First-principles data

Q: What does LDA give for Si4Ge2SnC [Cm]?
A: The density of states within about 0.4 eV of the Fermi level is 0.191 states/eV per atom.

Q: What does AM05 give for GaMg2Ge [C2]?
A: The density of states within about 0.4 eV of the Fermi level is 0.234 states/eV per atom.